First-principles data

We ran EAM (force field) on hcp Fe in P6₃/mmc, no. 194 and found that its lowest optical phonon frequency at Γ (imaginary shown as negative) is 107.9 cm-1.
We ran vdW-DF-C09 on Rb₂Se₃ (rubidium selenide) in Cmc2₁, no. 36 (-0.75% uniaxial strain along [010]) and found that its effective mass of electrons is 0.52 m_e.
When W₄Se₇Te in P3m1, no. 156 (+2% biaxial strain in the (0001) plane) is calculated with PBE+D3(BJ), the strain-induced change in total energy is 10.75 meV/atom and the average in-plane stress (tensile positive) is 4.148 GPa.
When intermetallic HgZnAl₆ in P4/mmm, no. 123 (-2.4% biaxial strain in the (110) plane) is calculated with WC, the near-Fermi-level density of states (DOS, window half-width ≈ 0.2 eV) is 0.364 states/eV per atom.